GaN, -2% biaxial strain in the (0001) plane by r²SCAN => direction-averaged hole mass mh (harmonic mean) 0.480 mₑ, E(ε) − E(0) 13.34 meV atom⁻¹, average in-plane stress (σxx + σyy)/2 (tensile > 0) -9.699 GPa; vs expt.: unstrained GaN (hexagonal, P63mc): hole mass 0.6 m_e (298 K)